Simulation summary

crystal  symmetry  case  functional  remark  result
HfZr6In  P4/mmm  neutral Zr vacancy (next to 4 In and 8 Zr), 32-atom cell, from the pure elements  DFT (r2SCAN)  -  formation energy 1.75 eV
RbGeSbBr6  P312  -  hybrid DFT (HSE06)  -  mean electron effective mass 0.62 electron masses
bismuth telluride (Bi2Te3)  -  Br_Te center (site 2 of 3) in a sheet, 1 in 18  hybrid DFT (HSE06)  -  calculated widest gap near the Fermi level 1.446 eV; calculated gap between filled and empty levels 0.000 eV
AgBiSF2  Cmcm, No. 63  (110) face, 11.0 Å film  r2SCAN+D3(BJ)  doubtful: the cells may differ in a second way, such as a distortion that only some of them made, so their differences needn't come from the stated change  surface energy 0.35 J/m²
TaNbRu6  I4/mmm  neutral Nb vacancy, 32-atom cell  hybrid DFT (HSE06)  -  density of states within about 0.4 eV of the Fermi level 0.872 states/eV per atom
vanadium gallium carbide (V4GaC3)  P6_3/mmc, No. 194  B_C center (site 1 of 2), 5.56% B  DFT (r2SCAN)  -  density of states within about 0.4 eV of the Fermi level 0.406 states/eV per atom
strontium lanthanum oxide (SrLaO4)  Cm, No. 8  (010) face, 8.1 Å film  hybrid DFT (HSE06)  doubtful  calculated smallest direct gap 0.249 eV
GaAl4P2As3  R3m, No. 160  (11-20) face, 4.0 Å film  DFT-PBEsol  -  electron affinity 3.83 eV
Sr2TaNb4CO8  Imma  close pair  hybrid DFT (HSE06)  doubtful: it includes the strain energy of another functional's geometry  interaction energy of the pair (negative for attraction) 1.823 eV
W4Rh5Zn  P4/mmm  (110) surface, 3.9 Å film  DFT-PBEsol  -  surface energy 3.02 J/m²
zirconium boride (Zr3B4)  Immm, No. 71  (010) face, 8.8 Å film  hybrid DFT (HSE06)  -  calculated band gap 0.00 eV
Cd5Se3Te2  I-4m2  (100) surface, 4.4 Å film  DFT (LDA)  -  electron affinity 3.91 eV
barium ruthenium iron oxide (Ba3RuFe2O9)  P-3m1, No. 164  -  DFT (r2SCAN)  -  formation energy -2.18 eV per atom
Sr-Mg-Ag-Al compound SrMgAgAl2  Imm2, No. 44  (010) face, 6.8 Å film  DFT-PBEsol  -  surface energy 0.94 J/m²
Hf-Zr-Rh compound Hf2Zr3Rh3  Immm, No. 71  (100) face, 8.5 Å film  DFT-PBEsol  -  work function 3.93 eV
Ge3Sb2SeTe5  Cm, No. 8  Ge_Te^× center (site 1 of 5), 33-atom cell, from the pure elements  MACE-MPA-0 (machine-learned potential)  doubtful: it includes the strain energy of another functional's geometry  formation energy 0.86 eV
CdHg2Se2Te  Cmc2_1, No. 36  (110) face, 13.2 Å film  DFT (r2SCAN)  -  mean distance to the nearest neighbour 2.663 Å; distance between the film's outermost nuclei 11.65 Å; shortest distance between two atoms 2.595 Å
La2PdCu3Al4  C222  Ag substituting for Cu (4-fold site), 1 in 9  DFT (r2SCAN)  -  density of states within about 0.4 eV of the Fermi level 0.602 states/eV per atom
tin telluride (SnTe2)  C2/m, No. 12  Sb_Te center, 1 in 16  DFT (LDA)  -  density of states within about 0.4 eV of the Fermi level 0.525 states/eV per atom
Cd2SnGeAs4  I-42m, No. 121  -  DFT-PBEsol  -  volume 26.5 Å³ per atom
Ca3PdAl3Ge2  P-62m  (10-10) surface, 18.0 Å film  DFT-PBEsol  -  surface energy 1.14 J/m²
Mo2CoNi2Si4  Imm2  -  vdW-DF2  -  density of states within about 0.4 eV of the Fermi level 0.618 states/eV per atom
Pt2S3Te  P1, No. 1  -  DFT (r2SCAN)  -  calculated band gap 0.00 eV
SmCoGe  Pnma  -  MACE-MPA-0 (machine-learned potential)  -  bulk modulus 98 GPa